{"compound": "Al substituting for Ni at the Σ7 (321)[-111] symmetric tilt grain boundary in CsCl-type NiAl", "system": "1.09 solute atoms per nm²", "method": "DFT-PBEsol", "remark": "not checked against measurements", "segregation energy from the same sort of site in bulk NiAl (negative if bound) at the most stable site [eV]": -0.94}